First-principles data

formula & space group & theory & energy relative to the Fmm2 structure [meV/atom] \\
\hline
ordered Mg$_{0.5}$Zn$_{0.5}$O & R$\bar{3}$m & vdW-DF-cx & -92.97 \\